formula & symmetry & case & theory & result \\
\hline
BaSrZn2 & R3m & - & hybrid DFT (HSE06) & electronic density of states near the Fermi level (within about 0.2 eV) 0.763 states/eV per atom; Fermi velocity averaged over the Fermi surface 3.498 10⁵ m/s \\
rutile IrO2 & - & +1.12% shear deformation between [100] and [001] & r2SCAN+SOC & electronic density of states near the Fermi level (within about 0.2 eV) 0.455 states/eV per atom; E_strained − E_unstrained 0.481 meV atom⁻¹; shear stress component 1.291 GPa \\
Pd8MoV & No. 83 & - & AM05 & electronic density of states near the Fermi level (within about 0.2 eV) 0.928 states/eV per atom \\
A15 AuTa3 & No. 223 & - & LDA (VWN) & electronic density of states near the Fermi level (within about 0.2 eV) 1.395 states/eV per atom \\
Zr2CoPtCu2In2 & P-4m2 & on the lattice of Zr2CoPtCu2Al2 & DFT (r2SCAN) & electronic density of states near the Fermi level (within about 0.2 eV) 0.595 states/eV per atom; modulus of rigidity (Hill average) 63.49 GPa; polycrystalline Young's modulus (Hill) 173.8 GPa; C11 327.7 GPa; C12 128.0 GPa; C13 202.0 GPa \\
PtCoRuTa & No. 47 & - & DFT (LDA) & electronic density of states near the Fermi level (within about 0.2 eV) 0.722 states/eV per atom; Fermi velocity averaged over the Fermi surface 3.682 10⁵ m/s \\
LiMgPt3Si & R3m & - & r2SCAN+D3(BJ) & electronic density of states near the Fermi level (within about 0.2 eV) 0.301 states/eV per atom \\
Pd2Ti & No. 139 & +3% [100] uniaxial strain, lateral dimensions fixed & MS2 & electronic density of states near the Fermi level (within about 0.2 eV) 0.667 states/eV per atom; Fermi velocity averaged over the Fermi surface 3.404 10⁵ m/s \\
TiRbBr3 & No. 194 & under biaxial strain of -2.4% in the (11-20) plane & DFT (r2SCAN) & electronic density of states near the Fermi level (within about 0.2 eV) 0.422 states/eV per atom \\
Mo3Ta2V2 & No. 12 & - & AM05 & electronic density of states near the Fermi level (within about 0.2 eV) 0.770 states/eV per atom \\
InTe & Pm-3m & at 6 GPa & SCAN & electronic density of states near the Fermi level (within about 0.2 eV) 0.576 states/eV per atom; Fermi velocity averaged over the Fermi surface 8.672 10⁵ m/s \\
Li2Cu2Pd & No. 166 & - & WC & electronic density of states near the Fermi level (within about 0.2 eV) 0.263 states/eV per atom \\